We ran r²SCAN on HSE06 geometries on an Ir dopant on a Zn site (Ir_Zn) in ZnO (charge +2, spin 1/2, about Cs symmetry, nucleus: O with 1 Ir at 1.94 Å and 3 Zn at 2.01 to 2.10 Å, 1.94 Å from the atom with the most spin, mean of 2 alike) (remark: sensitive to the k-mesh; in a test radical the isotropic part was over 25% off the all-electron value) and found that its ¹⁷O isotropic hyperfine coupling constant is -38.7 MHz and its anisotropic ¹⁷O hyperfine coupling constant b (A∥ = a + 2b) is -20.0 MHz.

We ran PBEsol on HSE06 geometries on an Ir dopant on a Zr site (Ir_Zr) in m-ZrO2 (charge 0, spin 1/2, about C1 symmetry, nucleus: O with 1 Ir at 1.94 Å and 2 Zr at 2.07 to 2.19 Å, 1.94 Å from the atom with the most spin) and found that its ¹⁷O isotropic hyperfine coupling constant is -6.79 MHz, its anisotropic ¹⁷O hyperfine coupling constant b (A∥ = a + 2b) is -16.1 MHz, its ¹⁷O CQ is -4.85 MHz and its N↑ − N↓ in the atom's Voronoi cell is 0.104 electrons.

We ran DD-PBE0 on HSE06 geometries on interstitial Ag in alpha-Al2O3 in R-3c (charge 0, spin 1/2, about C3 symmetry, nucleus: O with 4 Al at 1.80 to 2.00 Å, 4.42 Å from the atom with the most spin, mean of 3 alike) (remark: this charge is never the stable one) and found that its ¹⁷O isotropic hyperfine coupling constant is -7.88 MHz, its anisotropic ¹⁷O hyperfine coupling constant b (A∥ = a + 2b) is -0.64 MHz, its ¹⁷O CQ is -2.35 MHz and its N↑ − N↓ in the atom's Voronoi cell is 0.004 electrons.

We ran HSE06 on the C–W complex (C_O–W_Hf) in ZrHfO4 in Pc (polar orthorhombic phase, Hf and Zr in alternate (001) planes, charge +1, spin 1/2, on the O site with 2 Hf and 1 Zr at a mean 2.11 Å, about C1 symmetry, nucleus: O with 2 Hf at 2.03 to 2.17 Å and 1 Zr at 2.15 Å, 2.7 Å from the atom with the most spin) (remark: this charge is never the stable one) and found that its ¹⁷O isotropic hyperfine coupling constant is -9.45 MHz, its anisotropic ¹⁷O hyperfine coupling constant b (A∥ = a + 2b) is -3.88 MHz, its ¹⁷O CQ is 1.81 MHz, its quadrupole asymmetry parameter is 0.36, its N↑ − N↓ in the atom's Voronoi cell is 0.023 electrons and its s-orbital spin population in the atom's PAW sphere is 0.001 electrons.

When the Si–Si complex (Si_Y–Si_Y) in cubic Y2O3 in Ia-3 (charge +1, spin 1/2, on the Y site with 6 O at a mean 2.28 Å and the Y site with 6 O at a mean 2.28 Å, about C1 symmetry, nucleus: O with 1 Si at 1.66 Å and 3 Y at 2.56 to 2.81 Å, 2.56 Å from the atom with the most spin) is calculated with DD-PBE0 on HSE06 geometries (remark: this charge is never the stable one), the ¹⁷O isotropic hyperfine coupling constant is -31.9 MHz, the anisotropic ¹⁷O hyperfine coupling constant b (A∥ = a + 2b) is -1.48 MHz, the ¹⁷O CQ is -3.96 MHz and the N↑ − N↓ in the atom's Voronoi cell is 0.048 electrons.

We ran r²SCAN on HSE06 geometries on the Ca–vacancy complex (Ca_Ga–v_O) in monoclinic Ga2O3 (charge +3, spin 1, on the Ga site with 4 O at a mean 1.84 Å and the O site with 3 Ga at a mean 1.91 Å, about C1 symmetry, nucleus: O with 3 Ga at 1.84 to 1.98 Å, 2.55 Å from the atom with the most spin) (remark: in a test radical the isotropic part was over 25% off the all-electron value) and found that its ¹⁷O isotropic hyperfine coupling constant is -17.3 MHz and its anisotropic ¹⁷O hyperfine coupling constant b (A∥ = a + 2b) is -13.1 MHz.

When the Sc–H complex (Sc_Hf–H_i) in monoclinic HfO2 in P2_1/c (charge +1, spin 1/2, about C1 symmetry, nucleus: O with 2 Hf at 2.15 to 2.19 Å and 1 Sc at 2.27 Å, with the most spin) is calculated with HSE06, the ¹⁷O isotropic hyperfine coupling constant is -45.3 MHz, the anisotropic ¹⁷O hyperfine coupling constant b (A∥ = a + 2b) is -120 MHz, the ¹⁷O CQ is -14.1 MHz, the quadrupole asymmetry parameter is 0.22, the N↑ − N↓ in the atom's Voronoi cell is 0.806 electrons and the s-orbital spin population in the atom's PAW sphere is 0.012 electrons.

We ran DD-PBE0 on HSE06 geometries on a vacancy of O next to a vacancy of Si in ZrSiO4 in I41/amd (charge -3, spin 1/2, about Cs symmetry, nucleus: O with 2 Zr at 1.92 to 2.00 Å, 4.57 Å from the atom with the most spin) and found that its ¹⁷O isotropic hyperfine coupling constant is -2.32 MHz, its anisotropic ¹⁷O hyperfine coupling constant b (A∥ = a + 2b) is -2.47 MHz, its ¹⁷O CQ is 1.30 MHz and its N↑ − N↓ in the atom's Voronoi cell is 0.032 electrons.

When a Sb dopant on a La site (Sb_La) in hexagonal La2O3 in P-3m1 (charge -1, spin 1/2, about Cs symmetry, nucleus: O with 1 Sb at 2.16 Å and 3 La at 2.34 to 2.48 Å, 2.16 Å from the atom with the most spin, mean of 2 alike) is calculated with PBEsol on HSE06 geometries (remark: this charge is never the stable one), the ¹⁷O isotropic hyperfine coupling constant is -19.9 MHz, the anisotropic ¹⁷O hyperfine coupling constant b (A∥ = a + 2b) is -11.4 MHz, the ¹⁷O CQ is -2.39 MHz and the N↑ − N↓ in the atom's Voronoi cell is 0.089 electrons.

When the Hf–vacancy complex (Hf_Ge–v_O) in alpha-quartz GeO2 (charge +1, spin 1/2, about C1 symmetry, nucleus: O with 2 Ge at 1.73 to 1.77 Å, 1.77 Å from the atom with the most spin) is calculated with HSE06 (remark: this charge is never the stable one), the ¹⁷O isotropic hyperfine coupling constant is -105 MHz, the anisotropic ¹⁷O hyperfine coupling constant b (A∥ = a + 2b) is -12.0 MHz, the ¹⁷O CQ is -8.00 MHz, the quadrupole asymmetry parameter is 0.43, the N↑ − N↓ in the atom's Voronoi cell is 0.080 electrons and the s-orbital spin population in the atom's PAW sphere is 0.012 electrons.

We ran r²SCAN on HSE06 geometries on the B–vacancy complex (B_Mg–v_O) in MgO (charge 0, spin 1/2, about Cs symmetry, nucleus: O with 5 Mg at 1.98 to 2.06 Å, 2.75 Å from the atom with the most spin) (remark: in a test radical the isotropic part was over 25% off the all-electron value) and found that its ¹⁷O isotropic hyperfine coupling constant is -17.0 MHz and its anisotropic ¹⁷O hyperfine coupling constant b (A∥ = a + 2b) is -2.56 MHz.

We ran PBEsol on HSE06 geometries on Fe on Hf's site in HfSiO4 in I41/amd (charge +1, spin 7/2, about C1 symmetry, nucleus: O with 1 Si at 1.63 Å, 1 Fe at 1.98 Å and 1 Hf at 2.26 Å, 1.98 Å from the atom with the most spin) (remark: not a gapped ground state in this method) and found that its ¹⁷O isotropic hyperfine coupling constant is -12.7 MHz, its anisotropic ¹⁷O hyperfine coupling constant b (A∥ = a + 2b) is -1.32 MHz, its ¹⁷O CQ is -3.22 MHz and its N↑ − N↓ in the atom's Voronoi cell is 0.138 electrons.

We ran HSE06 on Al on Si's site next to N on O's site in Si2N2O in Cmc21 (charge 0, spin 1, about C1 symmetry, nucleus: O with 2 Si at 1.62 to 1.63 Å, 5.16 Å from the atom with the most spin) and found that its ¹⁷O isotropic hyperfine coupling constant is -1.23 MHz, its anisotropic ¹⁷O hyperfine coupling constant b (A∥ = a + 2b) is -0.25 MHz, its ¹⁷O CQ is -5.29 MHz, its quadrupole asymmetry parameter is 0.05, its N↑ − N↓ in the atom's Voronoi cell is 0.002 electrons and its atomic p spin population ρp (PAW sphere) is 0.002 electrons.

When the Sn–Li complex (Sn_Si–Li_i) in α-quartz SiO2 (charge 0, spin 1/2, about C1 symmetry, nucleus: O with 2 Si at 1.61 Å, 3.24 Å from the atom with the most spin) is calculated with r²SCAN on HSE06 geometries (remark: in a test radical the isotropic part was over 25% off the all-electron value), the ¹⁷O isotropic hyperfine coupling constant is -36.1 MHz and the anisotropic ¹⁷O hyperfine coupling constant b (A∥ = a + 2b) is -3.87 MHz.